r2SCAN+rVV10 with HSE06 band edges predicts that the HfSe2/Mo0.5W0.5Se2 vdW heterojunction (remark: this method failed a lab check: barrier for holes) has a valence band lineup (Mo0.5W0.5Se2 measured from HfSe2) of 0.409 eV.